Q: What does GGA-PBE give for In2AsSb in P3m1 (+1.5% uniaxial strain along [0001])?
A: The energy relative to the unstrained cell is 1.486 meV/atom and the uniaxial stress, positive in tension is 1.150 GPa.

Q: What does PBE+U give for Ca3CdCrO6 in R-3c?
A: The largest spin moment on one atom is 2.000 μB.

Q: What does PBE+D3 give for Ga3PAsSb in Imm2 (+2.4% uniaxial strain along [001], other dimensions held) (remark: doubtful: the gap is so narrow that the bands may be inverted)?
A: The hole mass (harmonic mean over directions) is 0.062 m_e.

Q: What does LAK give for ordered Hf0.5Ti0.5NbO4 in Cmm2?
A: The largest spin moment on one atom is 0.695 μB.

Task: estimate the SevenNet-0 (machine-learned potential) result for Er2CuAl3 in R-3m.
Answer: volume 19.0 Å³/atom

Q: What does GGA-PBEsol give for Ag5CuSn2 in Pmm2 (remark: without LO-TO splitting)?
A: The top optical phonon is 167 cm-1.

Q: What does LDA give for β-nickel monoaluminide (at 4.5 GPa)?
A: The density of states within about 0.2 eV of the Fermi level is 0.388 states/eV per atom and the mean Fermi velocity is 7.324 10⁵ m/s.

Task: estimate the GFN1-xTB (tight binding) result for ordered Si3.5Ge0.5C3 in Cm (remark: without LO-TO splitting).
Answer: top optical phonon 826 cm-1